## bilayer of α-In2Se3-type Al2Se3 (fourfold side down) on α-In2Se3-type Al2Se3 (fourfold side up) in AcBbA CbBaC stacking, stacking written from the bottom layer up, anion sites capitalized
r²SCAN+rVV10 results
remark: not checked against measurements
energy relative to AcBbA BaAcB stacking: -0.69 meV per unit cell
interlayer distance between facing atomic planes: 3.360 Å
rigid-layer shear mode frequency: 13.0 1/cm
rigid-layer LBM frequency: 24.8 1/cm